Simulation summary

a free-standing (100) film of 6 cation layers cut from β (C2/m) Ga2O3, indexed on a 12.2 × 3.0 × 5.8 Å cell, 2×1 cell, bare, doped with 1 Sn for Ga and 1 N for O per 35 Å² cell, dopants in the second cation layer by r²SCAN+rVV10 (remark: not checked against measurements) => mean Sn ECoN 5.9, ⟨d_bond⟩ of Sn 2.069 angstrom, avg. Sn partial charge (Bader) 2.50 e, average number of cation neighbors of N 4, ⟨d_bond⟩ of N 1.960 angstrom, avg. N partial charge (Bader) -1.59 e